Computed values

Hf3MnRuAlO (space group F-43m) by r2SCAN meta-GGA -> crystal density 11.35 g/cm3, decomposition energy ΔE$_{d}$ (compound minus competing phases) 57 meV per atom, atomisation energy per atom 6.19 eV per atom, density of states at the Fermi energy 0.56 per eV per atom
TcTe2O6 (space group P-421m), (201) surface by r2SCAN meta-GGA -> γ$_{surf}$ 0.8 J/m2
LiCaP (space group P$\bar{6}$2m, no. 189) by LAK -> net magnetic moment μ 0.0 μB per atom
YFe10Ge2 (space group I4/mmm) by r2SCAN meta-GGA -> modulus of rigidity (G) 45 GPa, Young's modulus of elasticity 120 GPa
Ti2CuSn (space group P4/nmm) by r2SCAN meta-GGA -> site magnetic moment (max.) 0.52 Bohr magnetons, saturation magnetization 0.00 T, magnitude of the spin polarisation of the Fermi-level density of states 0.00 %, energy of the lowest non-ferromagnetic order relative to the ferromagnetic state -7 meV per magnetic atom
MgHfZn$_{2}$ (space group Pmmn, no. 59) by DFT (PBEsol) -> crystal density 7.84 g/cm3, density of states at the Fermi energy 0.60 per eV per atom
Cs$_{2}$SiH$_{6}$ (space group Fm$\bar{3}$m, no. 225) by r2SCAN meta-GGA -> calculated energy gap 2.8 eV
Tl$_{2}$Cd$_{3}$Te$_{4}$ (space group Ibam, no. 72) by r²SCAN+rVV10 -> E$_{form}$ -0.4 eV per atom